Eu1 Ge4 In2 Ir4 (space group I-42m) by r2SCAN shifted to the HSE06 gap → ordinary index n<sub>o</sub> at 589 nm (E ⊥ c) 4.35, c-axis refractive index at 589 nm 3.98